Simulation summary

Task: estimate the r²SCAN result for Sc2ZrN3 (I4/mmm).
Answer: bulk elastic modulus 232 GPa

Task: estimate the r2SCAN with independent particles and HSEsol's gap, at 1550 nm result for pyrite-type MgTe2 (gap: own, wavelength: 1550, thickness: 500).
Answer: n at 1550 nm (for ħω < direct Eg) 2.98 and Δn at 1550 nm (for hν < direct Eg) 0.000

Task: estimate the G0W0 from r2SCAN, before the exciton result for rhombohedral HgTiO3 (R3c).
Answer: computed G0W0 band gap without excitonic effects 2.63 eV

Q: What does r²SCAN give for AgCuHgGeTe4 (102) (I-4)?
A: The surface energy σ is 0.3 J m-2.

Q: What does the Bethe-Salpeter equation for an X-ray absorption spectrum (on r2SCAN's bands) give for K5(O2)Br3 (P4/mmm)?
A: The Bethe–Salpeter O 1s photoabsorption cross section at the lowest-energy peak is 5.45 Mb.

Task: estimate the r²SCAN result for Mn3Fe2 (P4132) (remark: the magnetic order is undecided).
Answer: total magnetic moment per atom 1.5 μB per atom

Q: What does r2SCAN+rVV10 give for Y2SnTe4 (P4/mmm)?
A: The density is 5.71 g/cm^3, the energy relative to competing phases is 178 meV/atom, the E_coh is 4.27 eV per atom and the Fermi-level density of states is 0.20 per eV per atom.

Q: What does r²SCAN give for Mg3TiO4 (Pm-3m)?
A: The total magnetic moment per atom is 0.0 μB per atom.

Q: What does Boltzmann equation in PET-MAD, on a structure that the potential relaxed and DFT didn't give for Be4TeO7 (F-43m) (temperature: 300)?
A: The average lattice thermal conductivity at 300 K from the Boltzmann transport equation with a machine-learned potential is 67.04 W m⁻¹ K⁻¹, the maximum directional lattice thermal conductivity κ_lat at T = 300 K (BTE with MLIP force constants) is 67.04 W m⁻¹ K⁻¹, the LTC in the most thermally resistive direction at 300 K from the phonon Boltzmann equation with MLIP force constants is 67.04 W m⁻¹ K⁻¹, the highest-to-lowest directional ratio of lattice thermal conductivity κl at 300 K obtained by solving the BTE with a machine learning potential (MLP) is 1.00, the isotopically pure mean κL at 300 K (MLIP, BTE) is 71.00 W m⁻¹ K⁻¹ and the MLIP-BTE average phonon linewidth normalized by frequency at 300 K is 0.34 %.

Q: What does r²SCAN give for ordered Sc0.5Al0.5N (Pna21)?
A: The bulk elastic modulus is 167 GPa.

Task: estimate the Meep, on r2SCAN+rVV10 with the gap of HSE06 result for Ca4SnTe5 (R-3m).
Answer: wire-grid polarizer extinction ratio at 248 nm 28.0 dB and wire-grid transmission for the passed polarisation at 248 nm 47 %

Task: estimate the GGA-PBEsol result for CaMgNi2H6 (Fm-3m).
Answer: bulk resistivity at room temperature 6 μΩ·cm

Task: estimate the r²SCAN result for GdLuO3 (R-3) (temperature: 300).
Answer: four-phonon contribution to the total scattering rate of heat-carrying phonons at 300 K (BTE, r2SCAN) 3.3 % and phonon mean free path at 50% cumulative lattice thermal conductivity at 300 K (BTE, r2SCAN) 114.1 nm

Task: estimate the phonons at Γ and the response to a field (r2SCAN+rVV10) result for SrCd2Sb2 (P-3m1) (temperature: 600, bands: hse06, carriers: holes, doping: 19).
Answer: εs (AMSET input) 20.4 and effective polar phonon energy 20 meV

Q: What does r2SCAN+rVV10 give for WTe5 (011) (Cmcm)?
A: The surface energy σ is 0.1 J m-2.

Task: estimate the GGA-PBEsol result for CaNiCuP2 (I-4m2).
Answer: bulk resistivity at room temperature 12 μΩ·cm

Q: What does GGA-PBEsol give for GaTeBr (Pnnm) (carriers: electrons, per-atom: 0.05)?
A: The critical temperature for superconductivity at an electron doping concentration of 0.05 per atom is 12.6 K, the anisotropic Tc at a doping of 0.05 electrons per atom is 12.9 K, the electron-phonon coupling constant λ at a doping of 0.05 electrons per atom is 2.09 and the ω_log at an electron doping of 0.05 e/atom is 6.0 meV.

Q: What does r²SCAN give for Ti4B2C2O (P-3m1)?
A: The bulk resistivity at room temperature is 14 μΩ·cm.

Task: estimate the derived from AMSET without the carriers' screening of phonons (r2SCAN's bands fitted to HSE06's, with spin-orbit coupling), and from the phonons' Boltzmann equation (r2SCAN+rVV10) result for Mg3CdSb8 (C222) (temperature: 300).
Answer: p-type zT_max at 600 K with κ_lat extrapolated from 300 K 1.38

Q: What does DD-RSH-CAM give for 3C-AlN?
A: The computed lowest direct band-to-band transition energy minus band gap in DD-RSH-CAM is 0.86 eV.

Task: estimate the an optimally tuned hybrid (PBE-based, with a spin-orbit correction) result for TlAlSe3 (Cc).
Answer: computed smallest vertical gap minus fundamental gap at the optimally tuned hybrid level 0.08 eV

Task: estimate the r²SCAN result for RbAuSnTe3 (Ibam).
Answer: ΔEf -0.5 eV per atom

Q: What does r²SCAN give for ordered Hg0.25Cd0.75Sb0.75As0.5P0.75 (11-2) (P21) (remark: may be polar)?
A: The surface energy σ is 0.5 J m-2.

Task: estimate the Boltzmann equation in r2SCAN, with Cu's mass set to 7 result for LiCuBeSiS4 (I-4) (temperature: 300, mass of: Cu, mass: 7.0).
Answer: directionally averaged κL at 300 K from the r2SCAN phonon BTE with one element's mass altered 25.92 W m⁻¹ K⁻¹, largest principal value of the r2SCAN BTE lattice thermal conductivity tensor at 300 K with the mass of one element artificially altered 29.90 W m⁻¹ K⁻¹, lattice thermal conductivity along the least conductive direction at 300 K (BTE, r2SCAN, one element's atomic mass modified) 23.93 W m⁻¹ K⁻¹, ratio of κph along the most conductive direction to that along the least conductive at 300 K with one element assigned a different mass (Boltzmann transport, r²SCAN meta-GGA) 1.25, isotopically pure average lattice thermal conductivity at 300 K (r2SCAN, BTE, one element's mass changed) 26.43 W m⁻¹ K⁻¹ and average frequency-normalised phonon broadening at 300 K from Boltzmann transport in r2SCAN with a modified mass for one element 1.48 %